Simulation summary

formula; space group; theory; bulk over shear modulus; longitudinal sound speed [km/s]; transverse sound speed [km/s]; mean sound speed [km/s]; Debye temperature [K]; minimum lattice thermal conductivity [W/(m K)]
tetragonal AgGa5Se4S4; #111; r2SCAN; 2.04; 3.89; 2.12; 2.36; 245; 0.55
trigonal MgCd2O3; #164; r2SCAN; 2.28; 5.87; 3.09; 3.46; 452; 1.3
rhombohedral NaGaO2 (sodium metagallate); #166; r2SCAN; 1.62; 7.01; 4.08; 4.53; 621; 1.8
tetragonal KO3 (potassium ozonide); #140; r2SCAN; 2.05; 4.08; 2.22; 2.48; 290; 0.74